DFT results

TaCoNiB2 in I-4m2, tetragonal / r2SCAN meta-GGA / G 202 GPa / Young's modulus E 498 GPa
MgZr2H6 in P-3m1, trigonal, spin-orbit: if heavy / phonons alone in r2SCAN, at 300 K / intrinsic (phonon-limited) resistivity ρe-ph at T = 300 K (r²SCAN plus SOC correction, if any) 25.13 μΩ-cm / electron mean free path λ at 300 K (r2SCAN, with any SOC correction) 13.2 nm
MnTiSiO5 in C2/c / r2SCAN+U / site magnetic moment (max.) 4.18 μB / μ_0M_s 0.00 T / energy of the lowest non-ferromagnetic order relative to the ferromagnetic state -1 meV per magnetic atom
NaNi2O4 in Imma / r2SCAN+U / atomic volume 10.3 A^3/atom
Ca2Tm5S8 in I4/mmm / r2SCAN meta-GGA / optical transmission window width above the lowest-energy plasmon 0.00 eV / hyperbolic bandwidth 0.00 eV / CIELAB chroma 28 / lightness L* 31 / CIELAB red–green component 28 / b* color value (+ yellow, − blue) -3
Mg3Al3N5 in R3m / DD-RSH-CAM / theoretical difference between the lowest direct and fundamental band gaps (E_dir − Eg) in DD-RSH-CAM 0.00 eV
Ag2ZnSiTe4 in Pc, temperature: 600, bands: hse06, carriers: electrons, doping: 19 / AMSET without the carriers' screening of phonons (r2SCAN's bands fitted to HSE06's, with spin-orbit coupling) / AMSET-predicted Seebeck coefficient α at 600 K for 10¹⁹ cm⁻³ electron doping -210 μV/K / maximum n-type power factor at 600 K (AMSET) 6.6 μW/(cm K²) / peak n-type thermoelectric power factor S²σ at 600 K along the most favorable axis, from AMSET 8.4 μW/(cm K²) / best-to-worst-axis S²σ ratio at 600 K from AMSET, at the electron concentration that maximizes the best-axis S²σ 2.7 / peak n-type ZT at 600 K with an assumed lattice thermal conductivity 0.32
Ho6ReO12 in P21/c / r2SCAN meta-GGA (remark: 4f moments left out; the magnetic order is undecided) / total magnetic moment per atom 0.05 μ_B/atom